Simulation summary

formula & symmetry & method & remark & energy relative to the composition-weighted average of SrO and PbO in their Fm$\bar{3}$m forms [meV/atom] \\
\hline
SrPb$_3$O$_4$ & Pm$\bar{3}$m, No. 221 & SevenNet-0 (machine-learned potential) & doubtful: the cell and its end members may not have kept one structure & -5.412 \\
SrPbO$_2$ & P4/mmm, No. 123 & DFT-HSE06 & doubtful: it includes the strain energy of another functional's geometry & -48.37 \\
Sr$_3$PbO$_4$ & Pm$\bar{3}$m, No. 221 & DFT (LDA) & doubtful: it includes the strain energy of another functional's geometry & -37.04 \\